Calculations on SnGe8Pb3 [Pmm2, orthorhombic] with PBEsol yield an electronic DOS in a window of about ±0.4 eV centered on the Fermi energy of 0.176 states/eV per atom.
With HSE06, we obtain for ordered TiGe0.5Si0.5 [Amm2, orthorhombic] (remark: doubtful: it includes the strain energy of another functional's geometry) an E_f of -0.47 eV per atom.
Calculations on Al2B3As3Sb2 [Imm2, orthorhombic] with HSE06 yield a mean atomic volume of 19.0 A^3/atom.
Calculations on Ti6N [P-31m, trigonal] (ε_biax = +1% in the (0001) plane) with r2SCAN yield a unit-cell parameter a of 5.166 Å, a length of lattice vector c of 4.724 Å, a mass density of 4.580 g cm⁻³, a mean nearest-neighbor separation of 2.079 Å, a minimum first-shell coordination distance d_min of Ti of 2.079 Å and a first-shell Ti bond distance (max.) of 2.079 Å.